Simulation summary

S-substituted In2O3 (Ia-3, 4.17% of the O sublattice, dopant concentration 1.9×10²¹ cm⁻³), regularly spaced neutral dopants, constrained to the pristine r2SCAN cell, no SO coupling
functional: TASK on r²SCAN geometries
remark: not checked against measurements
computed VBM-referenced mean energy of the in-gap impurity band (IB): 0.29 eV
computed in-gap impurity band minimum (energy above the VBM): 0.14 eV
computed in-gap impurity band top (VBM = 0): 0.47 eV
in-gap impurity band (IB) occupancy: 100 %
percentage sulfur character of the dopant-induced band in the gap: 24 %
fraction of the in-gap impurity band localized on the nearest neighbors of S: 7 %